Mg2Pd3Sb (P-3m1), (11-20) surface, 6.8 Å film by HSE06 hybrid DFT → near-Fermi-level density of states (DOS, window half-width ≈ 0.2 eV) 0.415 states/eV per atom
Ga8P7As (Cm) by r2SCAN meta-GGA → calculated maximum gap around the Fermi energy 1.767 eV, calculated electronic gap between occupied and empty levels 1.767 eV